Computed values

K<sub>2</sub>(BF<sub>4</sub>)F<sub>2</sub> (Cm, no. 8)
functional: r2SCAN shifted to the HSE06 gap
n(0): 1.40
high-frequency dielectric constant: 1.96
refractive index at 589 nm: 1.41
optical birefringence (λ → ∞): 0.161
Δn(589 nm): 0.186
Abbe number: 42

Li<sub>5</sub>PuO<sub>6</sub> (C2/m, no. 12)
functional: r2SCAN+U
electron occupation of the 6d subshell per plutonium atom: 1.8
mean energy of the filled plutonium 6d states measured from the valence band edge: -3.58 eV
electron occupation of the 5f subshell per plutonium atom: 4.7
mean energy of the filled plutonium 5f states measured from the valence band edge: -1.91 eV
electron occupation of the 2p subshell per oxygen atom: 4.8
mean energy of the filled oxygen 2p states measured from the valence band edge: -2.09 eV

CaYGa<sub>2</sub> (Amm2, no. 38)
functional: r2SCAN
stiffness matrix element C<sub>11</sub>: 106 GPa
stiffness matrix element C<sub>12</sub>: 40.1 GPa
stiffness matrix element C<sub>13</sub>: 30.7 GPa
stiffness matrix element C<sub>22</sub>: 92.9 GPa
stiffness matrix element C<sub>23</sub>: 28.1 GPa
stiffness matrix element C<sub>33</sub>: 104 GPa

MnBrF (P2<sub>1</sub>/m, no. 11)
functional: HSE06
maximum absolute site-projected moment within Mn spheres: 4.21 Bohr magnetons

TbGa (Cmcm, no. 63)
functional: r2SCAN
unscreened plasma energy of the conduction electrons: 3.12 eV
minimum unscreened plasma energy over polarizations: 2.52 eV
lowest plasmon frequency: 13.52 eV
α<sub>s</sub> (opaque sample): 52 %
T<sub>lum</sub> (film thickness 10 nm): 35 %
hyperbolic window width: 0.00 eV

Cs4I3Br (Cmmm)
functional: r2SCAN+rVV10
nearest-neighbour bond length d(Cs–Br): 3.69 Å
nearest-neighbour bond length d(Cs–I): 3.78 Å

LaScZn<sub>17</sub> (R3m, no. 160)
functional: r2SCAN
N(E<sub>F</sub>): 0.22 per eV per atom

LaGdCu<sub>2</sub>O<sub>2</sub>Te<sub>2</sub> (P4mm, no. 99)
functional: r2SCAN shifted to the HSE06 gap
n(0): 2.79
high-frequency dielectric constant: 7.78
refractive index at 589 nm: 3.11
optical birefringence (λ → ∞): 0.050
Δn(589 nm): 0.124
photon energy hν at the 1 per micron onset of direct absorption: 2.30 eV